B4 La1 Mo3 O12 (space group R32); HSE; electronic permittivity: 3.76; refractive index: 1.94; birefringence: 0.067; reflectance below the gap: 0.102; electronic polarisability: 25.9 Å³ per formula unit
barium lanthanum molybdenum oxide (Ba₂LaMoO₆) (space group C2/m); r2SCAN+U and HSE06; electronic permittivity: 4.56; ionic permittivity: 38.4; refractive index: 2.14; birefringence: 0.031; reflectance below the gap: 0.131; electronic polarisability: 20.7 Å³ per formula unit
magnesium iron fluoride (MgFeF₆) (space group P1̄); r2SCAN+U and HSE06; electronic permittivity: 2.57; ionic permittivity: 3.81; refractive index: 1.60; birefringence: 0.095; reflectance below the gap: 0.054; electronic polarisability: 7.87 Å³ per formula unit
silver bismuth indium sulfide (AgBiIn₄S₈) (space group R3m); r²SCAN; electronic permittivity: 7.64; ionic permittivity: 8.08; refractive index: 2.76; birefringence: 0.102; reflectance below the gap: 0.220; electronic polarisability: 55.2 Å³ per formula unit
C12H12Na2O14Rb2 (space group P-1); r2SCAN and r2SCAN+rVV10 (remark: has imaginary modes); electronic permittivity: 2.35; refractive index: 1.53; birefringence: 0.068; reflectance below the gap: 0.044; electronic polarisability: 33.1 Å³ per formula unit; highest polar longitudinal frequency: 3540 cm-1
WO₂F₂ (tungsten difluoride dioxide) (space group Pmc2₁); r2SCAN and r2SCAN+rVV10 (remark: has imaginary modes); electronic permittivity: 2.64; ionic permittivity: 2.96; refractive index: 1.62; birefringence: 0.360; reflectance below the gap: 0.057; electronic polarisability: 8.09 Å³ per formula unit
barium vanadium oxide (Ba₂VO₄) (space group I4/mmm); r2SCAN+U and HSE06 (remark: has imaginary modes); electronic permittivity: 4.49; refractive index: 2.12; birefringence: 0.017; reflectance below the gap: 0.129; electronic polarisability: 13.6 Å³ per formula unit; highest polar longitudinal frequency: 678 cm-1
strontium niobium tungsten nitride (Sr₂NbWN₅) (space group Cmc2₁); HSE; electronic permittivity: 5.88; refractive index: 2.42; birefringence: 0.509; reflectance below the gap: 0.173; electronic polarisability: 20.1 Å³ per formula unit
MgIn2F4 (space group C2/c); HSE; electronic permittivity: 4.29; refractive index: 2.07; birefringence: 0.321; reflectance below the gap: 0.122; electronic polarisability: 14.5 Å³ per formula unit
strontium yttrium fluoride (SrYF₅) (space group C2/c); r²SCAN; electronic permittivity: 2.37; ionic permittivity: 13.7; refractive index: 1.54; birefringence: 0.023; reflectance below the gap: 0.045; electronic polarisability: 7.13 Å³ per formula unit
holmium silver selenide (HoAgSe₂) (space group P2₁2₁2₁); r²SCAN; electronic permittivity: 7.71; ionic permittivity: 9.01; refractive index: 2.78; birefringence: 0.121; reflectance below the gap: 0.221; electronic polarisability: 16.2 Å³ per formula unit
SrYCuSe3 (space group Cmcm); r²SCAN; electronic permittivity: 6.69; ionic permittivity: 8.50; refractive index: 2.59; birefringence: 0.175; reflectance below the gap: 0.196; electronic polarisability: 23.0 Å³ per formula unit